Simulation summary

tetragonal VNi3(112) on top of monoclinic copper germanium selenide (010) by r2SCAN+rVV10 -> shortest nearest-neighbour distance across the interface 2.25 angstrom, dipole potential step across the interface 0.41 eV
HfNi2Ga/zinc oxide (0001) by r2SCAN with HSE06 band edges (remark: this method failed its lab check) -> n-type barrier height -0.91 eV, p-type barrier height 3.41 eV
orthorhombic Ba2ZnSb2(010) on top of cubic lutetium oxide (100) by r2SCAN+rVV10 -> separation work 1.34 J/m², shortest nearest-neighbour distance across the interface 2.34 angstrom, dipole potential step across the interface 1.07 eV
tetragonal magnesium fluoride (110) on top of graphene by r2SCAN+rVV10 (remark: this method missed its lab check) -> total (electronic + ionic) dielectric constant of the film's bulk phase along the interface normal 5.29, clamped-ion bulk permittivity of the film material in the film thickness direction 1.96
crystalline OsW on a-ZrO2, interfacial oxygen 4.5 nm⁻² by r2SCAN with HSE06 band edges (remark: a learned potential made the glass; doubtful) -> p-type barrier height 3.429 eV
cobalt disilicide (110) with a zinc(0001) overlayer by r2SCAN+rVV10 -> ideal work of separation (W_sep) 2.15 J/m², work of adhesion (lesser of the work of separation and twice the metal surface energy) 1.15 J/m², equilibrium wetting angle θeq 0 deg, interlayer distance at the interface 1.99 angstrom
InAs1−xPx (x = 0.4375)/indium phosphide heterostructure, (001) orientation, at the in-plane lattice constant of InP by HSE06 + SOC -> conduction band lineup (InP measured from InAs0.5625P0.4375) 0.260 eV, valence band lineup (InAs0.5625P0.4375 measured from InP) 0.357 eV, computed band gap Eg of InAs0.5625P0.4375 0.767 eV, computed band gap Eg of InP 1.384 eV
germanium channel with an a-Ti0.6Hf0.4O2 dielectric by dielectric-dependent PBE0 (remark: a learned potential made the glass; this method failed its lab check) -> computed band gap of the dielectric 4.914 eV